First-principles data

Task: estimate the optB88-vdW//r2SCAN+rVV10 result for tricarbonyl(trimethylenemethane)ruthenium adsorbed on a full inhibitor layer of ethanol (bound by EtOH → C2H5O* + ½ H2; 4.7 per nm²), less one molecule per cell, on bare Cu(111) (1.48 nm² cell) (remark: not checked against measurements; the inhibitors move aside, over an unknown barrier).
Answer: molecular adsorption energy (negative if bound) -0.76 eV

Q: What does optB88-vdW//r2SCAN+rVV10 give for bis(cyclopentadienyl)ruthenium adsorbed on a full inhibitor layer of butanal (bound by butanal → C4H7O* + ½ H2; 3.8 per nm²) on bare Ru(0001) (1.57 nm² cell) (remark: not checked against measurements)?
A: The molecular adsorption energy (negative if bound) is -0.83 eV.

Task: estimate the HSE06-D3(BJ)//r2SCAN+rVV10 result for HfI4 adsorbed on a full inhibitor layer of (dimethylamino)trimethylsilane (bound by SiMe3(NMe2) + H* → SiC3H9* + C2H7N; 2.8 per nm²), less one molecule per cell, on amorphous SiO2 with 4.1 OH per nm² (1.45 nm² cell) (remark: not checked against measurements; one patch of a glass that a learned potential made; the slab has a lower form).
Answer: molecular adsorption energy (negative if bound) -1.02 eV

Q: What does r2SCAN+rVV10 give for H2 adsorbed on a full inhibitor layer of trimethoxy(propyl)silane (bound by Si(nPr)(OMe)3 + H* → SiC5H13O2* + CH4O; 2.0 per nm²) on amorphous TiO2 film surface with an areal OH density of 4.1/nm² (1.46 nm² cell) (remark: this method missed its lab check on layers' densities and losses; one patch of a glass that a learned potential made)?
A: The molecular adsorption energy (negative if bound) is -0.11 eV.

Task: estimate the optB88-vdW//r2SCAN+rVV10 result for (3-aminopropyl)triethoxysilane adsorbed on bare W(110) (1.13 nm² cell) (remark: not checked against measurements).
Answer: molecular adsorption energy (negative if bound) -2.54 eV

Task: estimate the r2SCAN+rVV10 result for HfCl4 adsorbed on clean CoSi2(111) terminated by a Si-Co-Si trilayer (1.10 nm² cell) (remark: not checked against measurements).
Answer: molecular adsorption energy (negative if bound) -1.15 eV

Q: What does optB88-vdW//r2SCAN+rVV10 give for (2,4-dimethylpentadienyl)(ethylcyclopentadienyl)ruthenium adsorbed on a full inhibitor layer of butanal (bound by butanal → C4H7O* + ½ H2; 5.6 per nm²) on clean TiN(100) surface (1.78 nm² cell) (remark: not checked against measurements)?
A: The molecular adsorption energy (negative if bound) is -0.85 eV.

Task: estimate the ωB97M-V//r2SCAN+rVV10 result for H2 adsorbed on amorphous Al2O3 slab with a surface OH density of 7.2 nm⁻² after a single ligand exchange between (NtBu)2(NMe2)2Mo and O-H* giving O-Mo(NtBu)2(NMe2)* and Me2NH (2.22 nm² cell) (remark: not checked against measurements; one patch of a glass that a learned potential made; the precursor's own reaction is doubtful; the slab has a lower form).
Answer: molecular adsorption energy (negative if bound) -0.09 eV

Q: What does r2SCAN+rVV10 give for MoOF4 adsorbed on a full inhibitor layer of butanethiol (bound by BuSH → C4H9S* + ½ H2; 5.9 per nm²) on Mo (110), bare (1.54 nm² cell) (remark: not checked against measurements; it binds more strongly between the inhibitors; the adsorbed precursor is ionized, so this holds only at about one per cell)?
A: The molecular adsorption energy (negative if bound) is -1.28 eV.

Task: estimate the optB88-vdW//r2SCAN+rVV10 result for HfCl4 adsorbed on a full inhibitor layer of acetylacetone (enol) (bound by Hacac + OH* → C5H7O2* + H2O; 4.1 per nm²), less one molecule per cell, on native oxide of molybdenum, modeled as amorphous MoO3 with 4.1 OH per nm² (1.46 nm² cell) (remark: not checked against measurements; a better pose may have been missed; one patch of a glass that a learned potential made; the inhibitor has turned some surface atoms into loose molecules, and may etch; the reference layer relaxed to a lower form).
Answer: molecular adsorption energy (negative if bound) -1.09 eV

Task: estimate the r2SCAN+rVV10 result for H2 adsorbed on amorphous Si3N4 with 4.3 NH2 and 4.3 NH per nm², carrying the product of Mo(cht)(CO)3 → Mo(cht)(CO)2* + CO (1.16 nm² cell) (remark: not checked against measurements; one patch of a glass that a learned potential made; the slab has a lower form).
Answer: molecular adsorption energy (negative if bound) -0.08 eV

Q: What does r2SCAN+rVV10 give for bis(ethylcyclopentadienyl)ruthenium adsorbed on a full inhibitor layer of acetic acid (bound by AcOH + OH* → C2H3O2* + H2O; 3.9 per nm²) on amorphous Ta2O5 film surface with an areal OH density of 4.7/nm² (1.27 nm² cell) (remark: not checked against measurements; one patch of a glass that a learned potential made; the slab has a lower form)?
A: The molecular adsorption energy (negative if bound) is -0.84 eV.

Q: What does ωB97M-V//r2SCAN+rVV10 give for H2O adsorbed on a full inhibitor layer of (dimethylamino)trimethylsilane (bound by SiMe3(NMe2) + H* → SiC3H9* + C2H7N; 2.7 per nm²) on W native oxide, modeled as a-WO3 with 4.1 OH/nm² (1.46 nm² cell) (remark: r2SCAN+rVV10 missed its lab check on layers' densities and losses; one patch of a glass that a learned potential made)?
A: The molecular adsorption energy (negative if bound) is -0.43 eV.

Task: estimate the rev-vdW-DF2//r2SCAN+rVV10 result for MoO2Cl2 adsorbed on a full inhibitor layer of trimethoxy(propyl)silane (bound by Si(nPr)(OMe)3 → SiC6H15O3* + ½ H2; 1.8 per nm²), less one molecule per cell, on Pt (111), bare (1.67 nm² cell) (remark: not checked against measurements).
Answer: molecular adsorption energy (negative if bound) -1.50 eV

Task: estimate the r2SCAN+rVV10 result for trimethylgallium adsorbed on amorphous HfO2 with 6.7 OH per nm² (1.19 nm² cell) (remark: not checked against measurements; one patch of a glass that a learned potential made).
Answer: molecular adsorption energy (negative if bound) -1.16 eV